[DFT (PBE)] Mg15V11InPb2 [Cm, No. 8]: magnetic moment = 0.33 μB per atom
[DFT-LDA] SnTe2 [P63mc, No. 186] (remark: doubtful): density of states within about 0.2 eV of the Fermi level = 0.501 states/eV per atom